Simulation summary

- Nb3InN4 in Pm-3m, cubic: MACE-MPA-0 (machine-learned potential) (remark: without LO-TO splitting) highest zone-center phonon 383 cm-1
- GaS, atomically thin sheet, +1.5% biaxial strain in its plane: CHGNet 0.3.0 (machine-learned potential) (remark: without LO-TO splitting) highest zone-center phonon 228 cm-1
- Sn2GeSeTe2 in P3m1: DFT-PBE (remark: without LO-TO splitting) highest zone-center phonon 155 cm-1
- Cu2GaAlO4 in P-3m1, trigonal, -1.2% biaxial strain in the (0001) plane: DFT-PBEsol (remark: without LO-TO splitting) highest zone-center phonon 782 cm-1
- Ca2CuAsO4 in P4/mmm, tetragonal: MACE-MPA-0 (machine-learned potential) (remark: without LO-TO splitting) highest zone-center phonon 501 cm-1
- Hf3Nb4C3N4 in Cm, monoclinic: SevenNet-l3i5 (machine-learned potential) (remark: without LO-TO splitting) highest zone-center phonon 648 cm-1
- fluorite-type SnO2 in Fm-3m: DFT-PBEsol (remark: without LO-TO splitting) highest zone-center phonon 517 cm-1 [lab value: SnO2 (rutile, P42/mnm): highest zone-centre phonon 776 cm⁻¹ (single crystal, B2g, Raman)]
- Au in R-3m: DFT (r2SCAN) (remark: without LO-TO splitting) highest zone-center phonon 117 cm-1
- Al2AsSb in R3m, +0.75% biaxial strain in the (0001) plane: PET-OMat-S (machine-learned potential) (remark: without LO-TO splitting) highest zone-center phonon 346 cm-1
- HfSiC2 in P3m1, trigonal: DFT-PBE (remark: without LO-TO splitting) highest zone-center phonon 856 cm-1
- CdZnSeTe in R3m, rhombohedral: DFT (LDA) (remark: without LO-TO splitting) highest zone-center phonon 218 cm-1
- HgIn in R-3m, rhombohedral, -1.2% biaxial strain in the (0001) plane: DFT-PBEsol (remark: without LO-TO splitting) highest zone-center phonon 132 cm-1
- MgZnO2 in P3m1, trigonal, +0.8% biaxial strain in the (0001) plane: DFT-PBE (remark: without LO-TO splitting) highest zone-center phonon 510 cm-1
- alpha-Ti in P6_3/mmc, hexagonal, -0.8% biaxial strain in the (0001) plane: GFN1-xTB (tight binding) (remark: without LO-TO splitting) highest zone-center phonon 305 cm-1
- W2SeTe3, atomically thin sheet: DFT (r2SCAN) (remark: without LO-TO splitting) highest zone-center phonon 266 cm-1
- HgCd2SeTe2 in I-4m2, tetragonal, on the lattice of HgZn2SeTe2: DFT-PBE (remark: without LO-TO splitting) highest zone-center phonon 204 cm-1